We ran r2SCAN on Al3BN2P2 (P-4m2, no. 115) and found that its lattice constant a is 3.322 Å, its lattice constant c is 9.337 Å, its density is 2.929 g/cm³ and its mean distance to the nearest neighbour is 1.958 Å. In the lab, Co2B (I4/mcm) at ambient pressure shows a density of 8100 kg/m³. In the lab, Co2B (tetragonal, I4/mcm) at ambient pressure shows a = 5.015, c = 4.22 Å. When dicobalt boride (Co2B) (I4/mcm, no. 140) (at 8 gigapascals) is calculated with r2SCAN, the lattice constant a is 4.882 Å, the lattice constant c is 4.211 Å, the density is 8.517 g/cm³, the mean distance to the nearest neighbour is 2.099 Å and the mean distance from the Co site to its 15 nearest neighbours is 2.430 Å. We ran r2SCAN on AlGa3TiO8 (Cm, no. 8) (at 5 gigapascals) and found that its lattice constant a is 11.87 Å, its lattice constant b is 2.979 Å, its lattice constant c is 9.397 Å, its density is 4.994 g/cm³, its mean distance to the nearest neighbour is 1.849 Å and its shortest distance from Ti to its first shell of neighbours is 1.893 Å. When ScZnAlO4 (R3m, no. 160) (ε_[0001] = -1.2%, uniaxial) is calculated with r2SCAN, the lattice constant a is 3.234 Å, the lattice constant c is 25.01 Å, the density is 4.428 g/cm³, the mean distance to the nearest neighbour is 1.919 Å, the shortest distance from O to its first shell of neighbours is 1.849 Å and the longest distance from O to its first shell of neighbours is 2.133 Å.